Compound & Symmetry & System & Method & Remark & Result \\
\hline
rhombohedral KFeF$_{6}$ & R-3, #148 & at the lattice parameters of KOsF$_{6}$ & vdW-DF-cx & - & hole effective mass m$_{h}$* harmonically averaged over directions 4.059 mₑ; maximum local spin moment 2.289 Bohr magnetons \\
monoclinic Rb$_{2}$BaSn$_{2}$Se$_{4}$ & C2/m, #12 & - & SG4 & doubtful: it includes the strain energy of another functional's geometry & ΔH$_{f}$ -1.02 eV per atom \\
tetragonal BaIn$_{2}$O$_{4}$ & I4/mmm, #139 & at the lattice parameters of SrIn$_{2}$O$_{4}$ & SCAN & - & hole effective mass m$_{h}$* harmonically averaged over directions 1.370 mₑ \\
AgCu3 & C2/m & +2.4% biaxial strain in the (001) plane & r2SCAN & - & atomic volume 13.2 A^3/atom \\
tetragonal Ge$_{9}$C & I-4, #82 & - & PBEsol & - & atomic volume 20.2 A^3/atom \\
hexagonal ScTiPbN & P-6m2, #187 & - & optB86b-vdW & - & density of states N(E) averaged over approximately E$_{F}$ ± 0.4 eV 0.582 states/eV per atom \\
CaAl2ZrO6 & R32 & - & r2SCAN & - & ΔH$_{f}$ -3.35 eV per atom \\
rhombohedral HgZn$_{6}$Te$_{7}$ & R3m, #160 & - & mTASK & - & hole effective mass m$_{h}$* harmonically averaged over directions 0.324 mₑ \\